[DFT-PBE] TaNb3C3 (tantalum niobium carbide) (R3m, #160), +0.5% (0001) biaxial strain: a-axis lattice constant = 3.155 angstrom, cell parameter along the c axis = 30.66 angstrom, density = 9.342 g cm⁻³, mean nearest-neighbour distance = 2.204 angstrom, minimum first-shell distance around Ta = 2.152 angstrom, d_max from Ta to its first coordination shell = 2.152 angstrom
[DFT-PBEsol] NbSe2F (Amm2, #38), pressurized to 8 GPa: a-axis lattice constant = 3.996 angstrom, length of lattice vector b = 9.694 angstrom, cell parameter along the c axis = 9.578 angstrom, density = 4.831 g cm⁻³, mean nearest-neighbour distance = 2.220 angstrom, minimum first-shell distance around Se = 2.371 angstrom
[DFT-PBEsol] rhombohedral BiFeO3 (R3c), +1.5% biaxial strain in the (0001) plane: a-axis lattice constant = 5.628 angstrom, cell parameter along the c axis = 13.46 angstrom, density = 8.438 g cm⁻³, mean nearest-neighbour distance = 2.019 angstrom, minimum first-shell distance around O = 1.948 angstrom, d_max from O to its first coordination shell = 2.470 angstrom [measured: unstrained BiFeO3 (rhombohedral R3c): density = 8.33 g/cm³ (powder, X-ray density, XRD Rietveld); unstrained BiFeO3 (rhombohedrally distorted perovskite R3c): a = 5.58, c = 13.9 Å]
[PBE+D3(BJ)] PtSSe (P-3m1, #164), ordered, space group P-3m1, 25% unlike pairs: a-axis lattice constant = 3.674 angstrom, cell parameter along the c axis = 9.503 angstrom, density = 9.152 g cm⁻³, mean nearest-neighbour distance = 2.450 angstrom
[DFT-PBEsol] InAl5As6 (indium aluminum arsenide) (P3m1, #156): a-axis lattice constant = 4.064 angstrom, cell parameter along the c axis = 19.92 angstrom, density = 4.075 g cm⁻³, mean nearest-neighbour distance = 2.468 angstrom, minimum first-shell distance around In = 2.563 angstrom, d_max from In to its first coordination shell = 2.626 angstrom
[DFT-r2SCAN] Cd2TiSnO6 (cadmium titanium tin oxide) (R3, #146), -1% (0001) biaxial strain: a-axis lattice constant = 5.334 angstrom, cell parameter along the c axis = 15.12 angstrom, density = 6.518 g cm⁻³, mean nearest-neighbour distance = 2.021 angstrom, minimum first-shell distance around Sn = 2.025 angstrom, d_max from Sn to its first coordination shell = 2.116 angstrom
[DFT-PBE] tetragonal TlSe (I4/mcm): a-axis lattice constant = 8.254 angstrom, cell parameter along the c axis = 7.152 angstrom, density = 7.726 g cm⁻³, mean nearest-neighbour distance = 2.930 angstrom, shortest Tl nearest-neighbor distance = 2.732 angstrom [measured: a = 8.02, c = 7 Å (tetragonal, single crystal, X-ray diffraction), density = 8.15 g/cm³ (tetragonal)]
[DFT (LDA)] ZrTiO4 (zirconium titanium oxide) (Cmmm, #65), ε_[001] = +3%, uniaxial: a-axis lattice constant = 6.505 angstrom, length of lattice vector b = 6.601 angstrom, cell parameter along the c axis = 3.178 angstrom, density = 4.943 g cm⁻³, mean nearest-neighbour distance = 1.974 angstrom, minimum first-shell distance around Zr = 2.074 angstrom [measured: unstrained ZrTiO4 (orthorhombic, Pbcn): density = 5.15 g/cm³ (theoretical density from unit cell)]
[DFT-PBE] AlSc3O6 (R3): a-axis lattice constant = 5.232 angstrom, cell parameter along the c axis = 13.97 angstrom, density = 3.878 g cm⁻³, mean nearest-neighbour distance = 1.991 angstrom, minimum first-shell distance around Sc = 2.043 angstrom, d_max from Sc to its first coordination shell = 2.219 angstrom
[DFT (LDA)] TiSi3C4 (P3m1, #156), ε_[11-20] = -3%, uniaxial: a-axis lattice constant = 3.112 angstrom, cell parameter along the c axis = 10.31 angstrom, density = 3.527 g cm⁻³, mean nearest-neighbour distance = 1.876 angstrom, minimum first-shell distance around C = 1.855 angstrom, d_max from C to its first coordination shell = 2.059 angstrom
[DFT-PBEsol] intermetallic FeCoNi2 (Pmm2, #25), +2.4% (100) biaxial strain: a-axis lattice constant = 3.374 angstrom, length of lattice vector b = 3.592 angstrom, cell parameter along the c axis = 10.65 angstrom, density = 8.957 g cm⁻³, mean nearest-neighbour distance = 2.442 angstrom, minimum first-shell distance around Ni = 2.444 angstrom
[DFT-PBE] ZrHfO4 (zirconium hafnium oxide) (P-4m2, #115), +2% (001) biaxial strain: a-axis lattice constant = 3.678 angstrom, cell parameter along the c axis = 5.217 angstrom, density = 7.854 g cm⁻³, mean nearest-neighbour distance = 2.091 angstrom, minimum first-shell distance around Hf = 2.086 angstrom, d_max from Hf to its first coordination shell = 2.086 angstrom
[PBE+D3(BJ)] TaNb3Se8 (tantalum niobium selenide) (P3m1, #156): a-axis lattice constant = 3.421 angstrom, cell parameter along the c axis = 24.52 angstrom, density = 7.292 g cm⁻³, mean nearest-neighbour distance = 2.591 angstrom
[DFT-PBE] Cu2AlSb (copper aluminum antimonide) (Pmn2_1, #31): a-axis lattice constant = 4.090 angstrom, length of lattice vector b = 6.593 angstrom, cell parameter along the c axis = 5.039 angstrom, density = 6.741 g cm⁻³, mean nearest-neighbour distance = 2.559 angstrom, minimum first-shell distance around Al = 2.520 angstrom
[DFT-PBEsol] CaMgOS (R3m, #160) (remark: doubtful: the cell's symmetry or starting geometry may have kept it from a lower structure): a-axis lattice constant = 3.519 angstrom, cell parameter along the c axis = 17.32 angstrom, density = 3.017 g cm⁻³, mean nearest-neighbour distance = 2.411 angstrom
[DFT-PBE] InGa3O6 (indium gallium oxide) (Cm, #8), ε_[001] = -2%, uniaxial: a-axis lattice constant = 12.72 angstrom, length of lattice vector b = 3.162 angstrom, cell parameter along the c axis = 6.024 angstrom, density = 5.920 g cm⁻³, mean nearest-neighbour distance = 1.932 angstrom, minimum first-shell distance around In = 2.016 angstrom
[DFT-PBEsol] orthorhombic CaTiO3 (Pnma, #62): a-axis lattice constant = 5.431 angstrom, length of lattice vector b = 7.584 angstrom, cell parameter along the c axis = 5.331 angstrom, density = 4.112 g cm⁻³, mean nearest-neighbour distance = 2.022 angstrom, minimum first-shell distance around Ca = 2.320 angstrom [measured: a = 3.8 Å (perovskite, pseudocubic cell, true symmetry lower, on the paper's own axes), density = 4 g/cm³ (perovskite, specific gravity)]
[DFT-PBE] CdHgBiCl (cadmium mercury bismuth chloride) (P3m1, #156), pressurized to 0.5 GPa: a-axis lattice constant = 4.928 angstrom, cell parameter along the c axis = 7.004 angstrom, density = 6.285 g cm⁻³, mean nearest-neighbour distance = 2.766 angstrom, avg. NN distance at the Bi site (4 neighbors) = 2.850 angstrom
[DFT-PBEsol] Ag3SbAs2Cl2 (Fmm2, #42), pressurized to 3 GPa: a-axis lattice constant = 9.489 angstrom, length of lattice vector b = 10.47 angstrom, cell parameter along the c axis = 6.304 angstrom, density = 7.067 g cm⁻³, mean nearest-neighbour distance = 2.618 angstrom, average distance from the Ag site to its first coordination shell = 2.810 angstrom
[PBE+U] K2HgNiF6 (Fm-3m): a-axis lattice constant = 8.648 angstrom
[DFT-PBE] AgYTe2 (silver yttrium telluride) (P-4m2, #115), pressurized to 1 GPa: a-axis lattice constant = 4.768 angstrom, cell parameter along the c axis = 6.446 angstrom, density = 5.122 g cm⁻³, mean nearest-neighbour distance = 2.848 angstrom, avg. NN distance at the Y site (4 neighbors) = 2.940 angstrom [measured: AgYTe2 (trigonal, CuScS2 type, P3m1) at ambient pressure: density = 6.6 g/cm³ (X-ray)]
[DFT-PBE] Y3Sc4InN8 (yttrium scandium indium nitride) (Pm, #6): a-axis lattice constant = 5.780 angstrom, length of lattice vector b = 3.324 angstrom, cell parameter along the c axis = 10.96 angstrom, density = 5.390 g cm⁻³, mean nearest-neighbour distance = 2.288 angstrom, conventional-cell β = 99.80 degrees
[DFT-PBE] Mg4ZnO5 (magnesium zinc oxide) (R-3m, #166), -3% (10-10) biaxial strain: a-axis lattice constant = 3.037 angstrom, cell parameter along the c axis = 35.83 angstrom, density = 4.327 g cm⁻³, mean nearest-neighbour distance = 2.078 angstrom, minimum first-shell distance around Zn = 2.104 angstrom, d_max from Zn to its first coordination shell = 2.187 angstrom
[DFT-PBE] intermetallic Mo12NiAl3 (Pmmm, #47): a-axis lattice constant = 4.938 angstrom, length of lattice vector b = 4.946 angstrom, cell parameter along the c axis = 9.912 angstrom